Formula & System & Functional & Remark & Mean ICOHP per intact O–Hf back bond in the modified surface, surface O carrying 1 added H [eV] \\
\hline
hydroxylated monoclinic HfO$_2$ (001) surface with 7.6 bridging OH/nm², after uptake of 0.9 HCl/nm² & 1.05 nm² cell & r2SCAN+rVV10 & from a provisional projection & -3.73 \\